Computed values

Compound & Symmetry & System & Method & Remark & Result \\
\hline
Pd2 on S-deficient monolayer MoS$_2$ (freestanding, one S vacancy per 16 top S sites) & - & lowest-energy structure found, unreacted with the surface & r2SCAN+rVV10 & this method missed its lab check; the flat form isn't level & cohesive energy per atom of the adsorbed cluster, including its bonding to the surface, vs. free atoms (positive = bound) 3.63 eV \\
dissociation SiHCl$_3$* → SiHCl$_2$* + Cl* on the mixed Ni/Si-terminated NiSi(111) surface precovered with 1.9 dmap per nm² & - & 1.54 nm² cell, dmap: 1-dimethylamino-2-propoxide & optB88-vdW//rev-vdW-DF2 & the same calculation in rev-vdW-DF2 missed its lab check on clean surfaces' barriers; the layer has a lower arrangement that the search missed; the saddle is mainly another motion than the bond's breaking & barrier height from the adsorbed reactant to the transition state 0.39 eV; reverse E$_a$ relative to isolated adsorbed products 2.03 eV \\
amorphous-phase InGaZnO$_4$ & - & reaction Ga-O + H2O → Ga-OH + H-O of one molecule with one Ga-O bond, d(Ga–O) = 1.87 Å, chosen as typical, attacked GaO_5 site, leaving O coordinated by 1 Ga, 2 Zn and 1 In (103°, 106°, 131° to the bond) & transition-state theory on r2SCAN+rVV10 & not checked against measurements; a learned potential made the glass; other bonds change too; includes the molecule's move from another atom, where it may react more easily; rough, as the saddle's unstable mode wasn't resolved; the attacked bond doesn't fully break; no tunnelling or back reaction & log10(A/s⁻¹) at 25 °C (ZPE term included in A) 12.5; log10(A/s⁻¹) at 400 °C (ZPE term included in A) 12.5; log10(A/s⁻¹) at 900 °C (ZPE term included in A) 12.5 \\
titanium-doped ZrO$_2$ in the polar Pca2_1 phase, Ti on 12.5% of cation sites & - & (111) thin film, -2% epitaxial strain, one Zr$_{28}$Ti$_4$O$_{64}$ SQS supercell, lowest unconstrained path found for ferroelectric switching of 32 f.u. & HSE06 on r2SCAN+rVV10 geometries & not checked against measurements & energy barrier for polarization reversal 22.9 meV per formula unit \\
(0001) face of bare cobalt & - & ordered monolayer of the thiol C12H10S (R-SH → RS* + ½ H2, R = biphenyl-4-yl), areal density 4.76 nm⁻², 2-molecule supercell & optB88-vdW on rev-vdW-DF2 geometries & this kind of calculation missed its lab check; such changes were mostly too negative; noisy by about 0.05 eV & work function difference (coated minus uncoated) -1.77 eV \\
low-cristobalite SiO$_2$(101) (single-silanol coverage: 4.9 nm⁻²) & - & band of the Si-O stretch of OH bonded to Si (mixed with the bend of OH bonded to Si; motion of the slab's own bonds; the 3rd highest in wavenumber of 3 such; one mode per cell) at the reacting site after the step O-H* + SiPh(OMe)3 → O-SiPh(OMe)2* + MeOH, 1.6 nm² surface cell & DFT (PBEsol) & not checked against measurements; another conformer than in r2SCAN+rVV10; the product may have lower forms & per-cell infrared absorption intensity for light polarized normal to the surface 54 km/mol \\
diffusion of Cl along the (11$\bar{2}$1)[1$\bar{1}$00] symmetric tilt GB in hcp Ru & - & - & DFT (PBEsol) & the same calculation in r2SCAN missed its lab check & E(substitutional Cl) − E(most stable Cl state there) 0.00 eV; energy difference between the substitutional Cl–vacancy pair on Ru sites and the most stable state of Cl there 0.99 eV; energy of interstitial or interstitialcy Cl above the most favourable Cl configuration there 2.83 eV \\
the gas-phase dissociation PH(NEt2)2 → P(NEt2)2 + H & - & - & B2GP-PLYP-D3(BJ)//ωB97X-D3(BJ) & not checked against measurements & bond dissociation energy at 0 K 3.10 eV \\
surface reaction Ni(CH$_2$CHCH$_2$)$_2$* + H* → Ni(CH$_2$CHCH$_2$)* + CH$_3$CHCH$_2$* on an Al/Ni-terminated NiAl(110) slab precovered with 10.7 H adatoms per nm² & - & supercell area of 0.94 nm² & RPBE//rev-vdW-DF2 & the layer rearranges into a higher form than its reference, and a lower one may exist & transition-state energy relative to the separately adsorbed reactants 0.89 eV \\
O vacancy diffusing along the (111) twin boundary of m-HfO$_2$ & - & defect charge +2 & DD-PBE0 & the same calculation in r2SCAN missed its lab check; no finite-size charge correction; the two grains differ in potential & migration barrier E$_m$, [1$\bar{1}$0] direction 1.87 eV; in-plane migration barrier perpendicular to [1$\bar{1}$0] 1.87 eV; lowest activation energy for migration along the boundary minus that in the bulk 1.03 eV \\
bare Cu(111) slab & - & one impact of a neutral 25 eV Cl atom, normal impact on a slab at 0 K, aimed 0.1 Å away from the topmost Cu, with a top Cu atom 0.10 Å off the incident axis and another Cu, 2.1 Å deep, 1.36 Å off it, signed depth from the topmost host atom, negative outward & r2SCAN molecular dynamics & one trajectory, not a mean & E$_k$(slab) after 504.9 fs 3.65 eV \\
β-ZrF$_4$($\bar{1}$11) surface & - & ligand transfer F* + AlCl(CH3)2 → CH3* + AlFCl(CH3), which hands CH3 to a top Zr atom (originally bonded to 6 F), 1.80 nm² supercell & r2SCAN+rVV10 & - & QTAIM charge of the reacting Zr atom in the transition state 2.76 e; QTAIM charge of the reacting F atom in the transition state -0.85 e; QTAIM charge of the reacting Al atom in the transition state 2.50 e; QTAIM charge of the reacting C atom in the transition state -0.50 e \\
diamond-cubic Ge & Fd-3m & B on Ge's site, charge -1 & PBEsol (partly with r2SCAN force constants) + T-matrix & not checked against measurements; from a small supercell, whose images affect the defect strongly; the host's gap nearly or wholly closes in this functional & lowest-lying phonon scattering resonance frequency, phase-shift derived, sharp or broad 3.5 THz \\
amorphous InGaZnO_x (In/Ga/Zn molar ratio 2/3/1) & - & O atom (bonded to 2 Ga and 1 Zn; 3.24 Å from the defect) at an O vacancy holding one H (charge +1; as H on metal; the missing O was bonded to 2 In and 1 Ga; nearest metals Ga at 1.9 Å, In at 1.9 Å, In at 2.5 Å, Ga at 2.9 Å and Zn at 3.0 Å) & HSE06 on r2SCAN geometries & such values missed their lab check; a learned potential made the glass & oxygen-17 quadrupolar coupling C_Q 5.94 MHz \\
homogeneous gas reaction CrO$_2$Cl$_2$ + SiH$_3$ → CrO$_2$Cl + SiH$_3$Cl (abstraction route) & - & - & CCSD(T)//ωB97X-D3(BJ) & the same calculation in ωB97M-V missed its lab check on transition metals' reaction enthalpies; a large T1 diagnostic & heat of reaction ΔH at 298 K -163.5 kJ mol⁻¹ \\
Al-adatom-stabilized clean AlN(000$\bar{1}$)-(2×2) surface & - & reaction GaCl3(g) → GaCl2* + Cl* (dissociative adsorption; GaCl2 goes to the N rest atom and Cl to the Al adatom) at an adatom and the nearest rest atom (bare Al and bare N), 1.00 nm² supercell & transition-state theory on HSE06-D3(BJ)//r2SCAN+rVV10 & r2SCAN+rVV10 missed its lab check on barriers; its electronic state is in doubt & log10 k (s⁻¹) for barrier crossing from the adsorbed state, 1100 °C 10.3; log10 k (s⁻¹) for barrier crossing from the adsorbed state, 1350 °C 10.8; log10 k (s⁻¹) for barrier crossing from the adsorbed state, 1600 °C 11.2 \\
dissociation of [Ce(H$_3$SiO$_4$)$_2$(H$_2$O)$_6$]⁺ into [Ce(H$_3$SiO$_4$)$_2$(OH)(H$_2$O)$_4$], H$_2$O and H⁺ in water & - & ligand, in any protonation state: silicate & ωB97M-V/SMD//B3LYP-D4 with 12 explicit outer waters & this method missed its lab check; the method's mean absolute error on like measurements is 1.6 log units & acid dissociation constant (pKa) at 25 °C 12.2; ΔG° of reaction at 25 °C 69.4 kJ mol⁻¹ \\
bixbyite Y$_2$O$_3$ & - & H in an interstitial position neighboring a Zr-on-Y substitution (H$_{i}$–Zr$_{Y}$), charge 0, on the Y site with 6 O at 2.28 Å, atom: Zr with 6 O at 2.07 to 2.15 Å, part of the defect & PBEsol ΔSCF on r2SCAN geometries & such values missed their lab check, which had only other elements & Zr 3d core-level binding energy shift relative to substitutional Zr on the Y site in charge state +1 -0.26 eV \\
aqueous half-reaction [WO$_2$Cl(OH)(H$_2$O)$_2$] + e⁻ ⇌ [WOCl(OH)$_3$(H$_2$O)]⁻ & - & - & ωB97M-V/C-PCM//B3LYP-D4 with no outer waters and a literature proton hydration energy & the same calculation in ωB97M-V/SMD missed its lab check & standard electrode potential vs SHE -0.20 V \\
atomic H adsorbed on Si-terminated Mo3Si(110) precovered with 14.8 Si per nm² & - & 1.35 nm² cell & rev-vdW-DF2 & the surface itself rearranges; the layer has a lower arrangement that the search missed & net Bader charge of the adsorbate -0.62 e; adsorption-induced work function change -0.16 eV; harmonic ν$_{max}$ of the adsorbate 2052 cm-1 \\
Ta$_2$N & P$\bar{3}$m1, No. 164 & ruthenium atoms randomly occupying tantalum lattice sites, 12.1 defects per 100 lattice sites, i.e. 18% of the Ta sublattice & DFT (PBEsol) & - & root-mean-square displacement of atoms from their ideal lattice positions 0.17 Å; maximum principal strain of any cell against the equal-volume ideal crystal, uncertainty up to 2 percentage points 2.1 % \\
monoclinic ZrO$_2$ & P2$_1$/c, No. 14 & La-on-Zr substitution (LaZr), total spin moment of 1 μB in the 0 charge state and 0 μB in the -1 charge state & DD-r2SCAN & the same atoms are lower as another defect; such barriers missed their lab check, and real ones can be far lower & classical activation energy for electron capture at charge 0, from the CC diagram 1.32 eV \\
a 6-atom Rh cluster on Si(111), with one CH3 on each top Si atom & - & unreacted with the surface & r2SCAN+rVV10 & this method missed its lab check; an atom lies within the surface; may include a change of the surface itself; the lowest form lies wholly beneath the top layer; the flat form isn't level & heaped or upright minus flat-lying energy difference 0.10 eV \\
neutral pyridine loss from gaseous WOCl$_4$(py) upon electron attachment to give WOCl$_4$⁻ & - & py: pyridine & PBE0-D3(BJ)//ωB97X-D3(BJ) & not checked against measurements & reaction threshold energy from thermochemistry at 0 K -2.56 eV \\